Simulation summary

[PBEsol] TaK2SbO6 (P4/mmm, no. 123): average electron effective mass = 0.23 mₑ
[PBEsol] Zn3MgO4 (R3m, no. 160), uniaxial [1-100] strain of +3%: average electron effective mass = 0.18 mₑ
[PBEsol] BiRbK2Cl6 (Fm-3m, no. 225), at 3 GPa: average electron effective mass = 0.56 mₑ
[PBE] SnPSe3 (P21/c), -3% uniaxial strain along [100], other dimensions held (remark: doubtful: the k-points may have missed a band edge, or a crossing of bands): average electron effective mass = 0.57 mₑ
[GLLB-SC] PbZnSeTe (P3m1): average electron effective mass = 0.39 mₑ
[r²SCAN] Al3As2Sb (P3m1), -0.5% biaxial strain in the (0001) plane: average electron effective mass = 0.21 mₑ
[WC] InS (C2/m), on the lattice of InSe: average electron effective mass = 0.29 mₑ; vs measured: unstrained InS (orthorhombic, Pnnm): electron mass 0.4 m_e
[rev-vdW-DF2] ZrHfSn2O6 (R3m, no. 160), at 6 GPa: average electron effective mass = 0.38 mₑ